| Compound | Space group | Case | Method | Remark | Surface energy [J/m2] |
|---|---|---|---|---|---|
| moncheite (platinum ditelluride) | - | (10-10) surface, 7.0 Å film | PBE+D3(BJ)-ATM | - | 0.7 |
| HfZr2N3 | P-3m1 | (10-10) surface, 11.2 Å film | LDA | doubtful: it includes the strain energy of another functional's geometry | 2.9 |
| Cu5Mg3 (010) | Amm2 | 12.0 Å film | EAM (force field) | - | 1.3 |
| indium monobismuthide (100) | P4/nmm | 7.3 Å film | PET-OMAD-S (machine-learned potential) | - | 0.4 |
| ordered In0.25Al0.75As (100) | I4/mmm | 13.4 Å film | LDA | doubtful: it includes the strain energy of another functional's geometry | 0.5 |
| AgAu (11-20) | P-6m2 | 8.6 Å film | PBEsol | - | 1.2 |
| ordered Ta0.25Nb0.75Ru (010) | Cmmm | 6.0 Å film | PET-MAD-S 1.6 (machine-learned potential) | - | 3.2 |
| Zr4CN3 | C2/m | (010) surface, 6.4 Å film | MACE-MPA-0 (machine-learned potential) | - | 2.4 |